Crystal & Space group & Theory & Result \\
\hline
Mn3NiIr4 & Pmmm & r²SCAN & unscreened plasma energy of free electrons 4.70 eV; least unscreened plasma energy over polarisations 4.28 eV; sunlight absorbed by an opaque piece 34 %; daylight through a 10 nm film 10 %; width of hyperbolic range 0.00 eV; mean interband ε2 from 800 to 2500 nm 53 \\
YMg$_7$ & P-6m2, #187 & r²SCAN & interband ε2 (0.5 eV) 155; interband ε2 (0.75 eV) 62; interband ε2 (1 eV) 42; interband ε2 (1.25 eV) 37; interband ε2 (1.5 eV) 33; interband ε2 (2 eV) 12 \\